hybrid DFT (HSE06) predicts that the hexagonal close-packed tin(0001) surface (5.3 Å film) has a calculated band gap of 0.0 eV. In the lab, bulk Sn (α, Fd-3m) shows a band gap of 0.0 eV (300 K).
r2SCAN+D3(BJ)-ATM predicts that the monoclinic Mg₄Pt₂Ga₃(001) surface (C2/m) (10.9 Å film) has a calculated band gap of 0.0 eV.
HSEsol gives the (010) surface of SrCF (C2/m) (10.2 Å film) a calculated band gap of 4.5 eV.
DFT (PBEsol) predicts that tetragonal MnNi₄Ge₆ (I4̄2m) has a calculated band gap of 0.0 eV.
HISS predicts that a (001) slab of RbNaCdO₂ (about 7 Å thick (on the ordered crystal's own axes), with Cs for the outermost Rb) has a calculated band gap of 3.2 eV.
hybrid DFT (HSE06) predicts that the (100) surface of Ba5Se4Te (Immm) (4.7 Å film) has a calculated band gap of 3.1 eV.
hybrid DFT (HSE06) gives tetragonal Co₃Cu (P4/mmm) a calculated band gap of 0.0 eV.
DFT (PBEsol) predicts that a (101) slab of Ca₅Ag₄Zn (about 7 Å thick ({510} on the underlying cubic axes), with Cu for the outermost Ag) has a calculated band gap of 0.0 eV.
HISS predicts that the orthorhombic Rh₂Ge(100) surface (Pnma) (5.4 Å film) has a calculated band gap of 0.0 eV.
hybrid DFT (HSE06) gives a (010) slab of Ba₃Au₄ (about 12 Å thick, with Cu for the outermost Au) a calculated band gap of 0.0 eV.
hybrid DFT (HSE06) gives the rhombohedral Al₂B₃P₄As(112̄0) surface (R3m) (6.9 Å film) a calculated band gap of 1.5 eV.
HSE06@PBE predicts that the trigonal GaAl₂As₃(112̄0) surface (P3m1) (6.0 Å film) has a calculated band gap of 1.0 eV.
MS0 gives the trigonal PbCdSnS₃(112̄0) surface (P3m1) (6.0 Å film) a calculated band gap of 0.7 eV.
DFT (PBEsol) predicts that the (100) surface of Pb4SnSSe4 (I4/m) (4.8 Å film) has a calculated band gap of 0.2 eV.
HISS gives the tetragonal CoPtNi₃(110) surface (I4mm) (7.3 Å film) a calculated band gap of 0.0 eV.
mBEEF gives the (010) surface of NbCo (Pnma) (5.9 Å film) a calculated band gap of 0.0 eV.